DFT results

Formula; Case; Functional; Remark; Shortest bond length Zr-O [Å]; Longest bond length Zr-O [Å]; Bond length Zr-S (to the adsorbate) [Å]
clean m-ZrO2(-111); "surface Zr atom (bonded to 6 O, and to S of the adsorbate; 1.3 Å below the adsorbate-free surface's top heavy atom) beside reacted MeSH (split into CH3S (on Zr) and H (on O)), surface concentration Γ = 0.75 nm⁻²"; r2SCAN+rVV10; other products may be lower; 2.07; 2.26; 2.63